When Fe2GaB2 in I41/amd is calculated with r2SCAN, by a search for non-collinear orders, the total magnetic moment allowing for noncollinear order is 3.01 μB per formula unit.
We ran r2SCAN, by a search for non-collinear orders on antiperovskite Mn3NiN in Pm-3m and found that its total magnetic moment allowing for noncollinear order is 0.00 μB per formula unit.